1. Li2BaSe2 (space group I4/mmm, No. 139), on the lattice of Li2BaTe2: DFT-PBEsol (remark: without LO-TO splitting) highest optical phonon frequency at Γ 306 1/cm
2. AgPbSeF (space group P4/nmm, No. 129), -1.5% biaxial strain in the (001) plane, other dimensions held: DFT (r2SCAN) (remark: without LO-TO splitting) highest optical phonon frequency at Γ 265 1/cm